Ti<sub>6</sub>AlP<sub>2</sub> (space group P-62m) by DFT (r2SCAN) -> CIELAB lightness L* 76, CIELAB a* 12, CIE b* 1, metric chroma C*<sub>ab</sub> 12
VFe<sub>4</sub>Ni<sub>3</sub> (space group Immm) by DFT (r2SCAN) -> CIELAB lightness L* 85, CIELAB a* 0.00, CIE b* 2, metric chroma C*<sub>ab</sub> 2
La<sub>2</sub>Cu<sub>3</sub>Ge (space group Fmmm) by DFT (r2SCAN) -> CIELAB lightness L* 78, CIELAB a* 3, CIE b* 11, metric chroma C*<sub>ab</sub> 12
C14 Laves phase ScRe<sub>2</sub> by DFT (r2SCAN) -> CIELAB lightness L* 83, CIELAB a* -1, CIE b* 7, metric chroma C*<sub>ab</sub> 7
Chevrel-phase SmMo<sub>6</sub>Se<sub>8</sub> by DFT (r2SCAN) -> CIELAB lightness L* 71, CIELAB a* 0.00, CIE b* 0.00, metric chroma C*<sub>ab</sub> 0.00
RhBi<sub>2</sub> (space group C2/m) by r2SCAN+rVV10 -> CIELAB lightness L* 80, CIELAB a* 1, CIE b* 3, metric chroma C*<sub>ab</sub> 3
La<sub>3</sub>Zn<sub>4</sub>Sn<sub>4</sub> (space group C2/m) by DFT (r2SCAN) -> CIELAB lightness L* 77, CIELAB a* 1, CIE b* -2, metric chroma C*<sub>ab</sub> 2
BaMgGe<sub>2</sub> (space group Pnma) by DFT (r2SCAN) -> CIELAB lightness L* 72, CIELAB a* 0.00, CIE b* -6, metric chroma C*<sub>ab</sub> 6
Sr<sub>2</sub>MgRh<sub>4</sub>Sn<sub>3</sub> (space group P-4m2) by DFT (r2SCAN) -> CIELAB lightness L* 79, CIELAB a* 2, CIE b* -1, metric chroma C*<sub>ab</sub> 2
Zr<sub>4</sub>AuC<sub>2</sub>S (space group P-6m2) by DFT (r2SCAN) -> CIELAB lightness L* 70, CIELAB a* 4, CIE b* 1, metric chroma C*<sub>ab</sub> 4
TaV5C3 (space group C2/m) by DFT (r2SCAN) -> CIELAB lightness L* 78, CIELAB a* -2, CIE b* 1, metric chroma C*<sub>ab</sub> 2
Ti5NbCo4 (space group P4/mmm) by DFT (r2SCAN) -> CIELAB lightness L* 76, CIELAB a* 2, CIE b* -4, metric chroma C*<sub>ab</sub> 4
BaNi<sub>2</sub>As<sub>4</sub> (space group Immm) by DFT (r2SCAN) -> CIELAB lightness L* 74, CIELAB a* 4, CIE b* 4, metric chroma C*<sub>ab</sub> 6
YbPd<sub>2</sub>Si<sub>2</sub> (space group I4/mmm) by DFT (r2SCAN) -> CIELAB lightness L* 81, CIELAB a* 3, CIE b* 14, metric chroma C*<sub>ab</sub> 15
V4Fe (space group C2/m) by DFT (r2SCAN) -> CIELAB lightness L* 81, CIELAB a* 2, CIE b* 3, metric chroma C*<sub>ab</sub> 3
ordered Ta<sub>0.5</sub>Nb<sub>0.5</sub>Pd (space group Pmmm) by DFT (r2SCAN) -> CIELAB lightness L* 84, CIELAB a* -1, CIE b* 13, metric chroma C*<sub>ab</sub> 13
ScZrPd<sub>2</sub>Sn<sub>2</sub> (space group R3m) by DFT (r2SCAN) -> CIELAB lightness L* 73, CIELAB a* -2, CIE b* -5, metric chroma C*<sub>ab</sub> 6
BaMg<sub>2</sub>Zn<sub>3</sub> (space group Cmcm) by DFT (r2SCAN) -> CIELAB lightness L* 86, CIELAB a* 0.00, CIE b* 0.00, metric chroma C*<sub>ab</sub> 0.00
Ti<sub>3</sub>NiAl<sub>3</sub>Si<sub>2</sub> (space group P-62m) by DFT (r2SCAN) -> CIELAB lightness L* 75, CIELAB a* 2, CIE b* 0.00, metric chroma C*<sub>ab</sub> 2
Sr3In2Sn9 (space group Immm) by DFT (r2SCAN) -> CIELAB lightness L* 86, CIELAB a* -1, CIE b* 0.00, metric chroma C*<sub>ab</sub> 1
Ca2Mg2Al15 (space group R-3m) by DFT (r2SCAN) -> CIELAB lightness L* 92, CIELAB a* 0.00, CIE b* -1, metric chroma C*<sub>ab</sub> 1
Y<sub>2</sub>Ni<sub>2</sub>Zn<sub>15</sub> (space group R-3m) by DFT (r2SCAN) -> CIELAB lightness L* 80, CIELAB a* 4, CIE b* 0.00, metric chroma C*<sub>ab</sub> 4
Ta<sub>3</sub>WMo<sub>4</sub> (space group P4/mmm) by DFT (r2SCAN) -> CIELAB lightness L* 77, CIELAB a* 3, CIE b* 0.00, metric chroma C*<sub>ab</sub> 3
ZrTa<sub>5</sub>C<sub>6</sub> (space group C2/m) by DFT (r2SCAN) -> CIELAB lightness L* 75, CIELAB a* 9, CIE b* 26, metric chroma C*<sub>ab</sub> 28
Sc<sub>2</sub>NiIrGa<sub>4</sub> (space group Amm2) by DFT (r2SCAN) -> CIELAB lightness L* 76, CIELAB a* 2, CIE b* 5, metric chroma C*<sub>ab</sub> 5
Rb<sub>2</sub>Sc<sub>2</sub>Bi<sub>2</sub>S (space group I4/mmm) by r2SCAN+rVV10 -> CIELAB lightness L* 67, CIELAB a* -5, CIE b* -2, metric chroma C*<sub>ab</sub> 5
BaSnSb (space group P4/nmm) by r2SCAN+rVV10 -> CIELAB lightness L* 65, CIELAB a* 5, CIE b* 5, metric chroma C*<sub>ab</sub> 7
TiTa2Al (space group P4/mmm) by DFT (r2SCAN) -> CIELAB lightness L* 79, CIELAB a* 5, CIE b* 2, metric chroma C*<sub>ab</sub> 5
ZrIrCu (space group Cmcm) by DFT (r2SCAN) -> CIELAB lightness L* 78, CIELAB a* 2, CIE b* 3, metric chroma C*<sub>ab</sub> 4
CaPdSi<sub>2</sub> (space group Immm) by DFT (r2SCAN) -> CIELAB lightness L* 76, CIELAB a* -1, CIE b* 3, metric chroma C*<sub>ab</sub> 3
La<sub>5</sub>Au (space group P4/mmm) by DFT (r2SCAN) -> CIELAB lightness L* 83, CIELAB a* 1, CIE b* -3, metric chroma C*<sub>ab</sub> 3
Hf<sub>6</sub>ZnIn<sub>5</sub> (space group Cmmm) by DFT (r2SCAN) -> CIELAB lightness L* 74, CIELAB a* 1, CIE b* 2, metric chroma C*<sub>ab</sub> 2